{"compound": "Cu2CoSiO5", "space_group": "C2/m", "method": "r²SCAN+U", "avg. on-site spring constant k of Cu [N/m]": 214, "avg. on-site spring constant k of Co [N/m]": 159, "avg. on-site spring constant k of Si [N/m]": 688, "avg. on-site spring constant k of O [N/m]": 269}
{"compound": "CoMnAsO6", "space_group": "C2/c", "method": "r²SCAN+U", "avg. on-site spring constant k of Co [N/m]": 182, "avg. on-site spring constant k of Mn [N/m]": 504, "avg. on-site spring constant k of As [N/m]": 497, "avg. on-site spring constant k of O [N/m]": 257}
{"compound": "chalcostibite copper antimony disulfide", "method": "r²SCAN+rVV10", "avg. on-site spring constant k of Cu [N/m]": 69, "avg. on-site spring constant k of Sb [N/m]": 121, "avg. on-site spring constant k of S [N/m]": 124}
{"compound": "Ni1 O12 Ru2 Sr6", "space_group": "C2/m, #12", "method": "r²SCAN+U", "avg. on-site spring constant k of Sr [N/m]": 110, "avg. on-site spring constant k of Ni [N/m]": 218, "avg. on-site spring constant k of Ru [N/m]": 599, "avg. on-site spring constant k of O [N/m]": 171}
{"compound": "Ba3 C3 Ir1 N3", "space_group": "P6_3/m, #176", "method": "r2SCAN", "avg. on-site spring constant k of Ba [N/m]": 77, "avg. on-site spring constant k of Ir [N/m]": 433, "avg. on-site spring constant k of C [N/m]": 551, "avg. on-site spring constant k of N [N/m]": 419}
{"compound": "B1 Cs1 O8 P2 Zn1", "space_group": "P-1, #2", "method": "r2SCAN", "avg. on-site spring constant k of Cs [N/m]": 26, "avg. on-site spring constant k of Zn [N/m]": 201, "avg. on-site spring constant k of B [N/m]": 490, "avg. on-site spring constant k of P [N/m]": 1043, "avg. on-site spring constant k of O [N/m]": 393}
{"compound": "cobalt monogermanide (CoGe)", "space_group": "Pnma, #62", "method": "r2SCAN", "avg. on-site spring constant k of Co [N/m]": 180, "avg. on-site spring constant k of Ge [N/m]": 182}
{"compound": "Ni1 Pt3 Si4", "space_group": "P2_1/m, #11", "method": "r2SCAN", "avg. on-site spring constant k of Ni [N/m]": 120, "avg. on-site spring constant k of Pt [N/m]": 188, "avg. on-site spring constant k of Si [N/m]": 162}
{"compound": "sodium cuprate(III) (NaCuO2)", "space_group": "C2/m, #12", "method": "r2SCAN", "avg. on-site spring constant k of Na [N/m]": 66, "avg. on-site spring constant k of Cu [N/m]": 436, "avg. on-site spring constant k of O [N/m]": 221}
{"compound": "Ba2PtHfO6", "space_group": "Fm-3m", "method": "r2SCAN", "avg. on-site spring constant k of Ba [N/m]": 114, "avg. on-site spring constant k of Pt [N/m]": 628, "avg. on-site spring constant k of Hf [N/m]": 361, "avg. on-site spring constant k of O [N/m]": 195}
{"compound": "Ag1 Ga1 S3 Zn1", "space_group": "Cm, #8", "method": "r2SCAN", "avg. on-site spring constant k of Ag [N/m]": 50, "avg. on-site spring constant k of Zn [N/m]": 108, "avg. on-site spring constant k of Ga [N/m]": 176, "avg. on-site spring constant k of S [N/m]": 151}
{"compound": "B2 Co1 Y1", "space_group": "Pnma, #62", "method": "r2SCAN", "avg. on-site spring constant k of Y [N/m]": 200, "avg. on-site spring constant k of Co [N/m]": 162, "avg. on-site spring constant k of B [N/m]": 231}
{"compound": "Cl4 Cs2 I2 Pd1", "space_group": "I4/mmm, #139", "method": "r²SCAN+rVV10", "avg. on-site spring constant k of Cs [N/m]": 21, "avg. on-site spring constant k of Pd [N/m]": 243, "avg. on-site spring constant k of I [N/m]": 49, "avg. on-site spring constant k of Cl [N/m]": 79}
{"compound": "Cu4 Hf1 Te4", "space_group": "I-42m, #121", "method": "r²SCAN+rVV10", "avg. on-site spring constant k of Cu [N/m]": 65, "avg. on-site spring constant k of Hf [N/m]": 227, "avg. on-site spring constant k of Te [N/m]": 138}
{"compound": "Ga1 O1 Sb1 Sr1", "space_group": "P6_3mc, #186", "method": "r2SCAN", "avg. on-site spring constant k of Sr [N/m]": 83, "avg. on-site spring constant k of Ga [N/m]": 184, "avg. on-site spring constant k of Sb [N/m]": 128, "avg. on-site spring constant k of O [N/m]": 137}
{"compound": "Na2PdC2", "space_group": "P-3m1", "method": "r2SCAN", "avg. on-site spring constant k of Na [N/m]": 37, "avg. on-site spring constant k of Pd [N/m]": 179, "avg. on-site spring constant k of C [N/m]": 504}